Relaxed structures from a DFT study of ClF3 adsorbed on Si(111), with one Cl on each top Si atom

They can include metastable forms and reference structures, such as a clean host or a free molecule. Learned potentials proposed many of the starting structures, and made any amorphous part.

A slab (Cl10F3H9Si54), relaxed in r2SCAN+rVV10 with the first 27 atoms held:
76
Lattice="11.531 0 0 -5.7655 9.9862 0 0 0 32" pbc="T T F"
H 1.921 1.11 5
H 5.765 1.11 5
H 9.609 1.11 5
H 0 4.439 5
H 3.843 4.439 5
H 7.687 4.439 5
H -1.922 7.767 5
H 1.921 7.767 5
H 5.765 7.767 5
Si 1.922 1.11 6.495
Si 5.766 1.11 6.495
Si 9.609 1.11 6.495
Si 0 4.438 6.495
Si 3.844 4.438 6.495
Si 7.687 4.438 6.495
Si -1.922 7.767 6.495
Si 1.922 7.767 6.495
Si 5.766 7.767 6.495
Si 0 0 7.28
Si 3.844 0 7.28
Si 7.687 0 7.28
Si -1.922 3.329 7.28
Si 1.922 3.329 7.28
Si 5.766 3.329 7.28
Si -3.844 6.657 7.28
Si 0 6.657 7.28
Si 3.844 6.657 7.28
Si 0.001 -0.001 9.629
Si 3.843 0 9.629
Si -1.921 3.328 9.629
Si 1.921 3.328 9.628
Si 5.767 3.328 9.628
Si -3.844 6.658 9.629
Si -0.002 6.659 9.627
Si 3.844 6.658 9.628
Si 1.923 9.985 9.629
Si 0.001 2.218 10.417
Si 3.844 2.22 10.414
Si 7.689 2.218 10.414
Si -1.922 5.547 10.415
Si 1.92 5.549 10.41
Si 5.765 5.547 10.414
Si -3.844 8.876 10.419
Si 0 8.877 10.415
Si 3.845 8.876 10.417
Si 0.003 2.217 12.773
Si 3.846 2.212 12.769
Si 7.692 2.216 12.768
Si -1.92 5.548 12.769
Si 1.918 5.55 12.764
Si 5.772 5.549 12.769
Si -3.843 8.876 12.776
Si 0 8.874 12.769
Si 3.847 8.874 12.773
Si 1.925 1.108 13.549
Si 5.771 1.107 13.537
Si 9.613 1.107 13.543
Si 0 4.436 13.541
Si 3.844 4.438 13.517
Si 7.692 4.434 13.538
Si -1.92 7.766 13.546
Si 1.924 7.768 13.541
Si 5.768 7.765 13.55
Cl 1.943 1.117 15.608
Cl 5.757 1.112 15.598
Cl 9.611 1.108 15.604
Cl -0.007 4.438 15.602
Cl 7.68 4.444 15.598
Cl 3.767 4.481 15.593
Cl 5.768 7.745 15.608
Cl -1.92 7.765 15.605
Cl 1.918 7.772 15.602
Cl 5.174 3.661 18.193
F 4.334 2.16 18.256
F 6.051 5.142 18.253
F 5.748 3.333 19.671

A slab (Cl10F3H9Si54), relaxed in r2SCAN+rVV10 with the first 27 atoms held:
76
Lattice="11.531 0 0 -5.7655 9.9862 0 0 0 32" pbc="T T F"
H 1.921 1.11 5
H 5.765 1.11 5
H 9.609 1.11 5
H 0 4.439 5
H 3.843 4.439 5
H 7.687 4.439 5
H -1.922 7.767 5
H 1.921 7.767 5
H 5.765 7.767 5
Si 1.922 1.11 6.495
Si 5.766 1.11 6.495
Si 9.609 1.11 6.495
Si 0 4.438 6.495
Si 3.844 4.438 6.495
Si 7.687 4.438 6.495
Si -1.922 7.767 6.495
Si 1.922 7.767 6.495
Si 5.766 7.767 6.495
Si 0 0 7.28
Si 3.844 0 7.28
Si 7.687 0 7.28
Si -1.922 3.329 7.28
Si 1.922 3.329 7.28
Si 5.766 3.329 7.28
Si -3.844 6.657 7.28
Si 0 6.657 7.28
Si 3.844 6.657 7.28
Si 3.845 0 9.629
Si 7.687 -0.001 9.629
Si -1.923 3.328 9.629
Si 1.921 3.328 9.628
Si 5.767 3.329 9.628
Si -3.841 6.659 9.627
Si 0.001 6.658 9.629
Si 3.844 6.658 9.628
Si -5.766 9.985 9.629
Si -0.001 2.218 10.414
Si 3.845 2.22 10.414
Si 7.688 2.218 10.417
Si -1.92 5.547 10.415
Si 1.924 5.547 10.414
Si 5.769 5.549 10.411
Si -3.842 8.877 10.414
Si 0.001 8.876 10.419
Si 3.843 8.876 10.417
Si -0.003 2.216 12.768
Si 3.843 2.212 12.77
Si 7.685 2.217 12.773
Si -1.923 5.548 12.77
Si 1.916 5.549 12.77
Si 5.77 5.549 12.765
Si -3.843 8.873 12.769
Si 0 8.876 12.776
Si 3.841 8.874 12.773
Si 1.918 1.107 13.537
Si 5.765 1.108 13.55
Si 9.608 1.107 13.543
Si -0.003 4.434 13.538
Si 3.845 4.438 13.518
Si 7.689 4.436 13.542
Si -1.921 7.766 13.546
Si 1.921 7.765 13.55
Si 5.766 7.767 13.541
Cl 1.934 1.111 15.597
Cl 5.748 1.118 15.609
Cl 9.611 1.108 15.604
Cl 0.011 4.444 15.598
Cl 7.698 4.439 15.602
Cl 3.921 4.482 15.594
Cl 1.922 7.746 15.609
Cl -1.92 7.766 15.605
Cl 5.773 7.773 15.602
F 3.37 2.146 18.248
Cl 2.514 3.639 18.195
F 1.622 5.109 18.266
F 1.938 3.289 19.667

A slab (Cl10F3H9Si54), relaxed in r2SCAN+rVV10 with the first 27 atoms held:
76
Lattice="11.531 0 0 -5.7655 9.9862 0 0 0 32" pbc="T T F"
H 1.921 1.11 5
H 5.765 1.11 5
H 9.609 1.11 5
H 0 4.439 5
H 3.843 4.439 5
H 7.687 4.439 5
H -1.922 7.767 5
H 1.921 7.767 5
H 5.765 7.767 5
Si 1.922 1.11 6.495
Si 5.766 1.11 6.495
Si 9.609 1.11 6.495
Si 0 4.438 6.495
Si 3.844 4.438 6.495
Si 7.687 4.438 6.495
Si -1.922 7.767 6.495
Si 1.922 7.767 6.495
Si 5.766 7.767 6.495
Si 0 0 7.28
Si 3.844 0 7.28
Si 7.687 0 7.28
Si -1.922 3.329 7.28
Si 1.922 3.329 7.28
Si 5.766 3.329 7.28
Si -3.844 6.657 7.28
Si 0 6.657 7.28
Si 3.844 6.657 7.28
Si 0.001 -0.001 9.628
Si 7.687 0 9.628
Si -1.922 3.329 9.628
Si 1.922 3.327 9.628
Si 5.766 3.328 9.628
Si -3.842 6.659 9.629
Si 0.002 6.656 9.629
Si 3.845 6.658 9.628
Si -1.922 9.984 9.629
Si 0 2.218 10.414
Si 3.845 2.217 10.412
Si 7.688 2.218 10.416
Si -1.921 5.548 10.415
Si 1.925 5.546 10.416
Si 5.768 5.548 10.412
Si -3.844 8.877 10.42
Si 0.001 8.875 10.415
Si 3.845 8.877 10.415
Si -0.001 2.218 12.769
Si 3.842 2.213 12.767
Si 7.688 2.218 12.771
Si -1.923 5.55 12.769
Si 1.917 5.55 12.773
Si 5.77 5.552 12.767
Si -3.846 8.878 12.777
Si -0.002 8.877 12.77
Si 3.843 8.877 12.769
Si 1.92 1.112 13.548
Si 5.767 1.109 13.542
Si 9.61 1.109 13.544
Si -0.003 4.437 13.538
Si 3.847 4.436 13.52
Si 7.689 4.437 13.542
Si -1.923 7.767 13.544
Si 1.921 7.77 13.54
Si 5.763 7.768 13.548
Cl 1.922 1.132 15.607
Cl 5.77 1.1 15.602
Cl 9.614 1.107 15.603
Cl 0.007 4.426 15.599
Cl 3.917 4.397 15.596
Cl 7.697 4.438 15.602
Cl -1.918 7.765 15.605
Cl 1.936 7.762 15.6
Cl 5.748 7.757 15.607
Cl 2.476 5.182 18.205
F 1.621 3.689 18.255
F 3.292 6.695 18.28
F 1.868 5.508 19.669

A slab (Cl10F3H9Si54), relaxed in r2SCAN+rVV10 with the first 27 atoms held:
76
Lattice="11.531 0 0 -5.7655 9.9862 0 0 0 32" pbc="T T F"
H 1.921 1.11 5
H 5.765 1.11 5
H 9.609 1.11 5
H 0 4.439 5
H 3.843 4.439 5
H 7.687 4.439 5
H -1.922 7.767 5
H 1.921 7.767 5
H 5.765 7.767 5
Si 1.922 1.11 6.495
Si 5.766 1.11 6.495
Si 9.609 1.11 6.495
Si 0 4.438 6.495
Si 3.844 4.438 6.495
Si 7.687 4.438 6.495
Si -1.922 7.767 6.495
Si 1.922 7.767 6.495
Si 5.766 7.767 6.495
Si 0 0 7.28
Si 3.844 0 7.28
Si 7.687 0 7.28
Si -1.922 3.329 7.28
Si 1.922 3.329 7.28
Si 5.766 3.329 7.28
Si -3.844 6.657 7.28
Si 0 6.657 7.28
Si 3.844 6.657 7.28
Si 0 -0.001 9.629
Si 3.844 -0.001 9.629
Si 7.688 0 9.629
Si -1.923 3.33 9.629
Si 1.921 3.329 9.629
Si 5.765 3.328 9.629
Si -3.842 6.655 9.628
Si 0 6.658 9.628
Si 3.844 6.658 9.628
Si 0 2.219 10.413
Si 3.842 2.218 10.416
Si 7.688 2.219 10.416
Si -1.919 5.548 10.42
Si 1.922 5.549 10.414
Si 5.767 5.547 10.414
Si -3.843 8.875 10.413
Si 0.001 8.876 10.415
Si 3.844 8.876 10.416
Si -0.003 2.224 12.768
Si 3.85 2.223 12.773
Si 7.69 2.221 12.771
Si -1.918 5.549 12.777
Si 5.77 5.549 12.768
Si 1.923 5.55 12.768
Si -3.84 8.872 12.768
Si 0.003 8.877 12.77
Si 3.845 8.877 12.771
Si 1.922 1.109 13.522
Si 5.77 1.109 13.541
Si 9.61 1.109 13.542
Si 0.006 4.439 13.548
Si 3.847 4.443 13.536
Si 7.691 4.439 13.544
Si -1.917 7.769 13.548
Si 1.924 7.767 13.544
Si 5.767 7.767 13.541
Cl 1.863 1.062 15.598
Cl 5.753 1.103 15.601
Cl 9.604 1.11 15.603
Cl 0.025 4.425 15.607
Cl 3.836 4.446 15.597
Cl 7.688 4.436 15.605
Cl -1.917 7.783 15.608
Cl 1.921 7.765 15.603
Cl 5.766 7.759 15.602
Cl 3.217 2.024 18.209
F 2.282 3.47 18.212
F 4.186 0.608 18.331
F 3.775 2.455 19.666

A slab (Cl10F3H9Si54), relaxed in r2SCAN+rVV10 with the first 27 atoms held:
76
Lattice="11.531 0 0 -5.7655 9.9862 0 0 0 32" pbc="T T F"
H 1.921 1.11 5
H 5.765 1.11 5
H 9.609 1.11 5
H 0 4.439 5
H 3.843 4.439 5
H 7.687 4.439 5
H -1.922 7.767 5
H 1.921 7.767 5
H 5.765 7.767 5
Si 1.922 1.11 6.495
Si 5.766 1.11 6.495
Si 9.609 1.11 6.495
Si 0 4.438 6.495
Si 3.844 4.438 6.495
Si 7.687 4.438 6.495
Si -1.922 7.767 6.495
Si 1.922 7.767 6.495
Si 5.766 7.767 6.495
Si 0 0 7.28
Si 3.844 0 7.28
Si 7.687 0 7.28
Si -1.922 3.329 7.28
Si 1.922 3.329 7.28
Si 5.766 3.329 7.28
Si -3.844 6.657 7.28
Si 0 6.657 7.28
Si 3.844 6.657 7.28
Si 7.697 0.015 9.627
Si -1.913 3.333 9.633
Si 1.921 3.319 9.624
Si 5.782 3.326 9.629
Si 3.816 6.644 9.592
Si -0.007 6.66 9.621
Si 7.667 6.66 9.638
Si 5.757 9.968 9.641
Si -1.949 9.972 9.657
Si 0.006 2.206 10.417
Si 3.86 2.225 10.4
Si 7.706 2.229 10.445
Si 1.903 5.535 10.406
Si -1.93 5.561 10.409
Si 5.728 5.559 10.393
Si 3.835 8.838 10.403
Si 0.013 8.887 10.386
Si -3.879 8.855 10.517
Si 3.987 2.329 12.739
Si 5.58 5.879 12.704
Si 4.055 8.535 12.713
Si 0.187 8.946 12.718
Si 0.044 2.172 12.773
Si 7.801 2.282 12.808
Si 1.835 5.497 12.76
Si -1.937 5.612 12.76
Si -3.558 9.022 12.903
Si 9.748 0.889 13.51
Si 5.881 1.17 13.53
Si -0.087 4.392 13.543
Si 3.841 4.547 13.506
Si 7.576 4.659 13.503
Si 2.019 7.71 13.498
Si -1.664 7.817 13.54
Si 2.074 1.279 13.555
Cl 6.77 8.221 14.437
F -1.621 7.778 15.141
Cl 9.734 0.903 15.576
Cl 5.809 1.101 15.59
Cl 2.053 1.325 15.615
Cl -0.089 4.444 15.604
Cl 3.869 4.505 15.567
Cl 7.595 4.649 15.571
Cl 1.904 7.755 15.557
F 4.937 7.407 16.589
F -4.342 7.776 17.688
Si 5.68 7.466 17.971
Cl 5.524 5.683 18.877
Cl 4.885 8.945 19.07
